crystal  space group  system  method  result
NaHf2N3  P-3m1  -0.5% (0001) biaxial strain  hybrid DFT (HSE06)  softest optical mode frequency at q = 0 (negative if unstable) 71.36 cm-1
Li2Zn3  P-3m1  -  DFT (r2SCAN)  theoretical density 4.439 g/cc; mean nearest-neighbor separation 2.540 Å; cell parameter a 4.186 Å; c-axis lattice parameter 5.177 Å; Li-site bond length averaged over the 11 nearest neighbours 2.671 Å
MgZnTiSnO6  R3  -  MACE-MPA-0 (machine-learned potential)  E_form -2.37 eV/atom
Al3GaC2O2  Fmm2  uniaxial [010] strain of -1.6%  r²SCAN+SOC  average volume per atom 11.3 Å^3/atom
AlGaSnI6  R3  uniaxial [1-100] strain of +0.5%  HSE06+D3(BJ)  calculated bandgap 2.76 eV
BeZn3Se4  P-4m2  -  r²SCAN+D3(BJ)  total (electronic + ionic) dielectric constant 8.9
La2Br4ICl  Amm2  -  DFT-LDA  calculated bandgap 2.36 eV
La4O  Pm-3m  -  PET-OMAD-S (machine-learned potential)  aggregate compressional wave velocity V_P 3.680 km/s; polycrystalline shear wave velocity 1.730 km/s; Debye temperature derived from elastic moduli 192.4 K